First-principles data

formula & space group & case & theory & electron affinity [eV] \\
\hline
orthorhombic strontium calcium silicide SrCaSi(001) surface & No. 62 & Sr-terminated, with Si beneath, from the bulk band edges & DFT-HSE06 & 1.71 \\
monoclinic calcium magnesium fluoride CaMg$_2$F$_6$(110) surface & No. 12 & F-terminated, with F and Mg beneath, from the bulk band edges & DFT-HSE06 & 0.99 \\